First-principles data

Ag2AlCu2 (R3m, rhombohedral) was studied in GGA-PBEsol, where its N(E) within ~0.2 eV of E_F equals 0.297 states/eV per atom.
Within GGA-PBEsol, a sheet of zirconium disulfide is found to have an ionization potential (IP) of 6.5 eV.
Within rSCAN, BaCuFeO5Y (P4mm, tetragonal) (uniaxially strained by +3% along [001]) is found to have a N(E) within ~0.2 eV of E_F of 0.100 states/eV per atom, a spin polarization P close to the Fermi level of 26.95 % and a maximum spin magnetic moment on a single atom of 3.628 μ_B.
Within PET-OMAD-S (machine-learned potential), Ag2Br4Pd (P4/mmm, tetragonal) (remark: without LO-TO splitting) is found to have a maximum zone-center phonon frequency (no LO-TO splitting) of 272 cm⁻¹.